Computed values

short-circuited TiN(111)/Hf0.5Zr0.5O2(001)/TiN(111) capacitor with a polar Pca2_1 film and Ti-terminated electrodes, 8 cation planes thick, ordered alloy, rock-salt TiN strained to fit the film, abrupt single-domain model, polarization counted from cubic fluorite, with Nb in place of the metal of the electrode's first plane at its top interface, polarized away from the top interface
functional: r2SCAN+rVV10
remark: the same calculation in HSE06 missed its lab check; the film became distorted at an interface
EC − EF at the interface that the polarisation points away from: 1.01 eV
Φn (P pointing toward the interface): 0.40 eV
hole injection barrier at the electrode from which the polarization points away: 3.57 eV
hole barrier height for polarization directed toward the interface: 4.18 eV